DFT results

Q: What does embedded-cluster CASCI(3,5) on r²SCAN orbitals give for Cs2KGaF6:Cr³⁺?
A: The ⁴T2 absorption is 1.739 eV, the Stokes shift of ⁴T2 is 0.343 eV and the emission energy is 1.396 eV.